{"compound": "α-cristobalite SiO₂(101) surface with 4.9 single silanols/nm²", "system": "etch step (*O)3Si(CH3) + OH(g) → (*O)3Si(CH2•) + H2O(g) (OH• taking H), supercell cross-section 1.63 nm²", "method": "HSE06-D3(BJ)//r2SCAN+rVV10 with a CCSD(T) cluster correction", "remark": "this method missed its lab check on barriers; a barrierless path may exist; semilocal DFT tends to lower or remove radicals' barriers", "barrier height ΔE‡ above the adsorbed pre-reaction complex [eV]": 0.15, "transition-state energy relative to the separated reactants [eV]": -0.27, "activation energy of the reverse reaction starting from the adsorbed products [eV]": 1.02, "effective barrier (largest energy rise from an earlier to a later state along the pathway, including desorption) [eV]": 0.62}